## CdReO4I [C2/m]
r2SCAN shifted to the HSE06 gap results
refractive index at 589 nm (along b): 1.93
refractive index at 589 nm (at 60° from a): 2.01
refractive index at 589 nm (at 30° from c): 2.05

## K2 Rh2 Se6 U1 [C2/m]
r2SCAN+rVV10 shifted to the HSE06 gap results
refractive index at 589 nm (perpendicular to the ab plane): 2.65
refractive index at 589 nm (at 17° from b): 3.40
refractive index at 589 nm (at 17° from a): 3.58

## lithium copper pyrophosphate [C2/c]
r2SCAN shifted to the HSE06 gap results
refractive index at 589 nm (along b): 1.57
refractive index at 589 nm (at 14° from c): 1.58
refractive index at 589 nm (at 11° from a): 1.59

## CrP2O6 [C2/c]
r2SCAN+U shifted to the HSE06 gap results
refractive index at 589 nm (at 7° from c): 1.54
refractive index at 589 nm (along b): 1.56
refractive index at 589 nm (nearly perpendicular to the bc plane): 1.59

## CsAgBr6 [P-1]
r2SCAN+rVV10 shifted to the HSE06 gap results
refractive index at 589 nm (at 24° from c): 1.59
refractive index at 589 nm (at 21° from b): 1.73
refractive index at 589 nm (at 58° from a): 3.30

## CaAgCuF6 [P-31c]
r2SCAN shifted to the HSE06 gap results
refractive index at 589 nm (across c): 0.58
refractive index at 589 nm (along c): 0.26

## Li2 Np1 O6 Y1 [R3̄]
r2SCAN shifted to the HSE06 gap+SOC results
refractive index at 589 nm (across c): 2.18
refractive index at 589 nm (along c): 2.12

## Hf2 N2 S1 [Immm]
r2SCAN shifted to the HSE06 gap results
refractive index at 589 nm (along a): 2.93
refractive index at 589 nm (along b): 2.65
refractive index at 589 nm (along c): 2.53

## Ga1 In1 O5 Sr2 [Cmc2₁]
r2SCAN shifted to the HSE06 gap results
refractive index at 589 nm (along a): 1.97
refractive index at 589 nm (along b): 1.94
refractive index at 589 nm (along c): 1.92

## YAuSnS3 [Pnma]
r2SCAN shifted to the HSE06 gap results
refractive index at 589 nm (along a): 4.22
refractive index at 589 nm (along b): 3.57
refractive index at 589 nm (along c): 3.55

## I1 Li10 N3 [P6̄m2]
r2SCAN shifted to the HSE06 gap results
refractive index at 589 nm (across c): 2.31
refractive index at 589 nm (along c): 2.28

## Ca2 O6 Re1 Ti1 [P2₁/m]
r2SCAN+U shifted to the HSE06 gap results
refractive index at 589 nm (at 6° from a): 3.00
refractive index at 589 nm (nearly perpendicular to the ab plane): 3.12
refractive index at 589 nm (along b): 3.30

## arsenic dioxide [Pc]
r2SCAN+rVV10 shifted to the HSE06 gap results
refractive index at 589 nm (at 42° from c): 1.89
refractive index at 589 nm (along b): 1.92
refractive index at 589 nm (at 13° from a): 1.94

## C₂H₂CdIN₃S [Pbcn]
r2SCAN+rVV10 shifted to the HSE06 gap results
refractive index at 589 nm (along a): 1.97
refractive index at 589 nm (along b): 2.13
refractive index at 589 nm (along c): 1.97

## Cl4 O3 U2 [C2/m]
r2SCAN+rVV10 shifted to the HSE06 gap results
refractive index at 589 nm (at 41° from c): 1.93
refractive index at 589 nm (along b): 1.99
refractive index at 589 nm (at 11° from a): 2.08

## Cl5 Cs3 I2 Sr2 [I4/mmm]
r2SCAN+rVV10 shifted to the HSE06 gap results
refractive index at 589 nm (across c): 1.71
refractive index at 589 nm (along c): 1.73

## Ba1 Ca1 F6 Ni1 [P3̄1c]
r2SCAN+U shifted to the HSE06 gap results
refractive index at 589 nm (across c): 1.47
refractive index at 589 nm (along c): 1.46

## CrH2P3O10 [P21/c]
r2SCAN+U shifted to the HSE06 gap results
refractive index at 589 nm (at 21° from c): 1.60
refractive index at 589 nm (along b): 1.63
refractive index at 589 nm (at 44° from a): 1.64

## Li2Ca2IrO6 [C2/m]
r2SCAN shifted to the HSE06 gap results
refractive index at 589 nm (perpendicular to the ab plane): 2.24
refractive index at 589 nm (along a): 2.31
refractive index at 589 nm (along b): 2.49

## Al2 Ba5 O13 Y2 Zr1 [P6₃/mmc]
r2SCAN shifted to the HSE06 gap results
refractive index at 589 nm (across c): 1.88
refractive index at 589 nm (along c): 1.92

## Ba1 Cl8 H2 Zr1 [P1̄]
r2SCAN+rVV10 shifted to the HSE06 gap results
refractive index at 589 nm (at 32° from a): 1.75
refractive index at 589 nm (at 27° from b): 1.79
refractive index at 589 nm (at 19° from c): 1.88

## CoMnAlO4 [P4122]
r2SCAN+U shifted to the HSE06 gap results
refractive index at 589 nm (across c): 2.15
refractive index at 589 nm (along c): 1.92

## CsGeClF2 [P21/m]
r2SCAN+rVV10 shifted to the HSE06 gap results
refractive index at 589 nm (perpendicular to the ab plane): 1.63
refractive index at 589 nm (along b): 1.69
refractive index at 589 nm (along a): 1.91

## Cs1 Ge1 I6 Y1 [P312]
r2SCAN+rVV10 shifted to the HSE06 gap results
refractive index at 589 nm (across c): 2.21
refractive index at 589 nm (along c): 2.12

## YMnO4 [I41/amd]
r2SCAN+U shifted to the HSE06 gap results
refractive index at 589 nm (across c): 2.09
refractive index at 589 nm (along c): 2.32

## Zr2CoIrSb2 [Pm]
r2SCAN shifted to the HSE06 gap results
refractive index at 589 nm (along b): 4.82
refractive index at 589 nm (along a): 4.83
refractive index at 589 nm (perpendicular to the ab plane): 4.85

## Ag2 Gd1 Se4 Y1 [Cmm2]
r2SCAN shifted to the HSE06 gap results
refractive index at 589 nm (along a): 3.10
refractive index at 589 nm (along b): 3.09
refractive index at 589 nm (along c): 3.03

## Bi1 Li1 O4 Zn1 [Imma]
r2SCAN shifted to the HSE06 gap results
refractive index at 589 nm (along a): 2.01
refractive index at 589 nm (along b): 2.09
refractive index at 589 nm (along c): 2.17

## AuPuF6 [P-1]
r2SCAN shifted to the HSE06 gap results
refractive index at 589 nm (at 23° from b): 1.77
refractive index at 589 nm (at 52° from a): 1.91
refractive index at 589 nm (at 22° from c): 2.12

## Br5 P1 Sr4 [C2/m]
r2SCAN+rVV10 shifted to the HSE06 gap results
refractive index at 589 nm (perpendicular to the ab plane): 1.98
refractive index at 589 nm (along a): 2.01
refractive index at 589 nm (along b): 2.04

## calcium dioxide [C2/c]
r2SCAN shifted to the HSE06 gap results
refractive index at 589 nm (nearly perpendicular to the ab plane): 1.68
refractive index at 589 nm (along b): 1.73
refractive index at 589 nm (at 3° from a): 1.88
lab value: CaO2 (tetragonal, I4/mmm): refractive index = 1.895 (at 589 nm)

## Cl3 F1 [Cmc2₁]
r2SCAN+rVV10 shifted to the HSE06 gap results
refractive index at 589 nm (along a): 1.50
refractive index at 589 nm (along b): 2.14
refractive index at 589 nm (along c): 2.14